Calculated properties

A sheet of GeSe was studied in r2SCAN, where its computed bandgap energy equals 1.05 eV.
Within r2SCAN, MgCdZn2O4 (space group Pm) (+3% shear strain between [100] and [010]) is found to have an electron effective mass m* of 0.22 m_e.
Ga2LaO6Y (space group #123) was studied in PET-OMat-S (machine-learned potential), where its wavenumber of the lowest-lying optical phonon at the Brillouin zone centre (negative if imaginary) equals -234.6 cm^-1.
Ge2SiTa (space group #115) was studied in PBEsol, where its E_f equals 0.70 eV per atom.
ZrGeO4 (space group P-4m2) was studied in r²SCANh, where its computed bandgap energy equals 2.19 eV.
CuRh (space group #65) was studied in r²SCAN+rVV10, where its computed bandgap energy equals 0.00 eV.
Within r2SCAN, HfO8Ta2Zr (space group #6) is found to have a d_min(Hf–first shell) of 2.052 angstrom and a d_max from Hf to its first coordination shell of 2.218 angstrom.
Within LDA, Sc2AlN3 (space group C2/c) (+1.5% biaxial strain in the (100) plane, other dimensions held) is found to have a computed lowest direct bandgap of 1.448 eV.